First-principles data

According to GGA-PBEsol, YPd2Sn2 in I4/mmm (remark: without LO-TO splitting) has a highest zone-center phonon frequency of 214 cm-1.